Silver incorporated on the zirconium sublattice in monoclinic ZrO2 in P21/c (charge 0, spin 1/2, about C1 symmetry, nucleus: Zr with 7 O at 2.06 to 2.25 Å, 4.76 Å from the atom with the most spin) was studied in HSE06 hybrid DFT (remark: a lower, rearranged state exists), where its ⁹¹Zr quadrupole coupling constant CQ equals -32.4 MHz, its ηQ equals 0.19, its spin density integrated over the atom's Voronoi cell equals 0.001 electrons and its Nd↑ − Nd↓ in the atom's PAW sphere equals 0.001 electrons.
Within r2SCAN on HSE06 geometries, C on O's site next to Zr on Hf's site in HfO2 in Pca21 (charge -1, spin 1/2, on the O site with 4 Hf at a mean 2.18 Å, about C1 symmetry, nucleus: Zr with 6 O at 2.05 to 2.29 Å and 1 C at 2.19 Å, part of the defect, 2.19 Å from the atom with the most spin) (remark: this charge is never the stable one; the electron may be partly the host's own) is found to have a ⁹¹Zr quadrupole coupling constant CQ of -18.9 MHz and a spin density integrated over the atom's Voronoi cell of 0.070 electrons.
A missing zirconium atom next to tungsten incorporated on the hafnium sublattice in ordered Hf0.5Zr0.5O2 in Pc (polar orthorhombic phase, Hf and Zr in alternate (001) planes, charge -1, spin 1/2, about C1 symmetry, nucleus: Zr with 7 O at 2.00 to 2.29 Å, 2.13 Å from the atom with the most spin) was studied in HSE06 hybrid DFT (remark: this charge is never the stable one), where its ⁹¹Zr quadrupole coupling constant CQ equals 31.6 MHz, its ηQ equals 0.61, its spin density integrated over the atom's Voronoi cell equals -0.013 electrons, its integrated s spin density inside the atomic PAW sphere equals -0.003 electrons and its Nd↑ − Nd↓ in the atom's PAW sphere equals -0.010 electrons.